Calculated properties

LAK predicts that LuAg4 intermetallic in No. 87 (cell and coordinates from the r²SCAN meta-GGA) has an areal ballistic conductance for transport normal to the (001) plane of 0.467 ×10¹⁵ S/m², an areal ballistic conductance for transport normal to the (100) plane of 0.442 ×10¹⁵ S/m², an areal ballistic conductance for transport normal to the (110) plane of 0.465 ×10¹⁵ S/m², an areal ballistic conductance for transport normal to the (101) plane of 0.491 ×10¹⁵ S/m² and an areal ballistic conductance for transport normal to the (111) plane of 0.502 ×10¹⁵ S/m².
r2SCAN + spin-orbit coupling gives Ca2Pt2Cd intermetallic in No. 71 (structure optimized with r2SCAN, axes chosen so that c > b > a) an areal ballistic conductance for transport normal to the (001) plane of 0.339 ×10¹⁵ S/m², an areal ballistic conductance for transport normal to the (100) plane of 0.536 ×10¹⁵ S/m², an areal ballistic conductance for transport normal to the (010) plane of 0.477 ×10¹⁵ S/m², an areal ballistic conductance for transport normal to the (110) plane of 0.523 ×10¹⁵ S/m², an areal ballistic conductance for transport normal to the (101) plane of 0.533 ×10¹⁵ S/m² and an areal ballistic conductance for transport normal to the (011) plane of 0.447 ×10¹⁵ S/m².